First-principles data

formula & space group & method & net magnetic moment [μB per atom] \\
\hline
AgZr$_{2}$TeO$_{8}$ & C2/m, no. 12 & DFT (r2SCAN) & 0.00 \\
CrSnO$_{4}$ & P2$_{1}$/c, no. 14 & r²SCAN+U & 0.33 \\
LuPu2O6 & Immm & r²SCAN+U & 0.78 \\
Fe$_{3}$Pd$_{3}$Pt$_{2}$ & Pmmm, no. 47 & DFT (r2SCAN) & 1.46 \\
MnCoSb2 & Pmma & DFT (r2SCAN) & 0.00 \\
Y$_{2}$FeZnC & P4/mmm, no. 123 & DFT (r2SCAN) & 0.00 \\
Ni3Co3Se8 & R-3m & DFT (r2SCAN) & 0.00 \\
CeMgAg & P-62m, no. 189 & DFT (r2SCAN) & 0.49 \\